Crystal  Space group  Theory  Debye characteristic temperature from elastic data [K]
Pb$_{2}$SSe$_{3}$Sn$_{2}$  I4/mmm  LDA  237.0